crystal & space group & case & functional & remark & electron effective mass [m₀] & experiment \\
\hline
ordered In$_{0.5}$GaAl$_{0.5}$O$_{3}$ & Cm & +1% [010] uniaxial strain & DFT (r2SCAN) & - & 0.28 & - \\
α-BeCl2 & Ibam & +2% biaxial strain in the (100) plane, other dimensions held & rVV10 & - & 0.42 & - \\
SnHfSi$_{2}$O$_{8}$ & Imm2 & - & mBJ & - & 0.41 & - \\
In$_{2}$AlP$_{2}$As & Imm2 & -2% [010] uniaxial strain & GLLB-SC & - & 0.11 & - \\
Al2TaNbO8 & Cm & - & DFT (PBEsol) & - & 1.44 & - \\
ordered LuIn$_{0.5}$Ga$_{0.5}$O$_{3}$ & P$\bar{6}$m2 & - & DFT (PBEsol) & - & 0.32 & - \\
PbSnZr$_{2}$O$_{6}$ & P4/mmm & - & DFT (PBE) & doubtful & 0.27 & - \\
CaSrSn2O6 & P4/mmm & at 12 GPa & SCAN & - & 0.27 & - \\
TiSi2GeO8 & P-1 & at 16 GPa & GLLB-SC & doubtful & 2.21 & - \\
HfTiO4 & Pmc21 & +0.75% biaxial strain in the (100) plane & DFT (PBEsol) & - & 1.58 & - \\
In$_{2}$BAl$_{3}$N$_{6}$ & Cm & - & DFT (LDA) & - & 0.29 & - \\
InAl5N6 & Cm & -1% uniaxial strain along [100] & PBEsol+D3(BJ) & - & 0.31 & - \\
Sr$_{2}$YTaO$_{6}$ & Amm2 & - & DFT (PBEsol) & doubtful & 3.29 & - \\
GaAl$_{2}$As$_{2}$P & Cm & - & AM05 & doubtful & 0.34 & - \\
ordered Mg$_{0.375}$Zn$_{0.625}$Te & Pm & - & DFT (r2SCAN) & - & 0.16 & - \\
ordered Ga$_{0.5}$Al$_{0.5}$P$_{0.25}$As$_{0.75}$ & P$\bar{4}$m2 & (001) biaxial strain, ε = +0.5% & DFT (r2SCAN) & doubtful & 0.21 & - \\
Na$_{2}$HfMoO$_{6}$ & R3 & - & DFT (PBE) & doubtful & 0.61 & - \\
ordered Mg$_{0.125}$Cd$_{0.25}$Zn$_{0.625}$Te & P3m1 & - & DFT (PBE) & - & 0.08 & - \\
ordered Ga$_{0.6}$Al$_{0.4}$P & I$\bar{4}$m2 & keeping the Ga$_{3}$Al$_{2}$As$_{5}$ lattice & LAK & - & 0.14 & - \\
ordered PbZr$_{0.5}$Ti$_{0.5}$O$_{3}$ & Amm2 & under uniaxial strain of +2% in the [100] direction, other dimensions fixed & DFT (LDA) & doubtful & 0.46 & - \\
CdHgPCl & Pmm2 & (010) biaxial strain, ε = -2.4% & r²SCAN+rVV10 & - & 0.19 & - \\
hexagonal InGaO$_{3}$ & - & - & DFT (LDA) & - & 0.19 & - \\
Ga$_{3}$B$_{2}$N$_{5}$ & I$\bar{4}$m2 & +4.5% shear, axes [001] and [110] & DFT (LDA) & doubtful & 0.38 & - \\
ordered Ba$_{0.25}$Sr$_{0.75}$SiN$_{2}$ & Cm & (001) biaxial strain, ε = +3% & DFT (PBEsol) & - & 0.39 & - \\
rock-salt AgBr & Fm$\bar{3}$m & - & DFT (PBEsol) & - & 0.18 & electron mass = 0.287 m_e (polaron) \\
HfSnO4 & I-4 & - & DFT (PBE) & - & 1.02 & - \\
SnHfSiO6 & P2 & on the lattice of SnGeSiO6 & DFT (PBE) & - & 0.67 & - \\
ScNiSb & F$\bar{4}$3m & keeping the ScPtSb lattice & DFT (LDA) & doubtful: the gap is so narrow that the bands may be inverted & 0.91 & - \\
3C-GaP & - & - & GLLB-SC & - & 0.32 & electron mass = 0.35 m_e (zincblende) \\
CdSnO$_{3}$ & Cm & - & SCAN & - & 0.16 & - \\
GeSiN$_{2}$O & Cm & - & GLLB-SC & - & 0.46 & - \\
ordered Mg$_{0.5}$Zn$_{0.5}$SiN$_{2}$ & Pc & (001) biaxial strain, ε$_{∥}$ = +2%, ε$_{⊥}$ = 0 & DFT (PBE) & - & 0.32 & - \\